Ta2PdSe4S2 [C2/m]
functional: r²SCAN+rVV10
reflectance (λ = 450 nm): 37 %
reflectance (λ = 550 nm): 36 %
reflectance (λ = 633 nm): 35 %
reflectance (λ = 650 nm): 35 %

In4Sn3Bi2 [C2/m, #12]
functional: r²SCAN+rVV10
reflectance (λ = 450 nm): 80 %
reflectance (λ = 550 nm): 80 %
reflectance (λ = 633 nm): 81 %
reflectance (λ = 650 nm): 81 %